| formula | space group | functional | average volume per atom [Å³ per atom] |
|---|---|---|---|
| Sr2PdLiAs2 | #59 | MACE-MPA-0 (machine-learned potential) | 24 |
| PdPtSe4 | #29 | DFT (PBEsol) | 19 |
| CaScMg4Cu4 | #2 | HSE12s | 21 |
| TiPt3S3Se5 | #156 | HSE06+D3(BJ) | 19 |